Calculated properties

1. Al₂Y₂Zn₁₅ (No. 166): r²SCAN 400–700 nm absorption cross section per volume of a sphere in water in the small-particle limit 7.6 μm²/μm³, 700–1350 nm absorption cross section per volume of a sphere in water in the small-particle limit 3.3 μm²/μm³
2. K₂LiP (No. 63): r²SCAN+rVV10 Vzz(K) -1.56 ×10²¹ V/m², EFG asymmetry parameter η at the K site 0.67, magnitude of e²qQ/h at the K site 2.28 MHz, position of the highest-frequency peak in the potassium NQR spectrum 1.22 MHz, Vzz(Li) -0.50 ×10²¹ V/m², EFG asymmetry parameter η at the Li site 0.05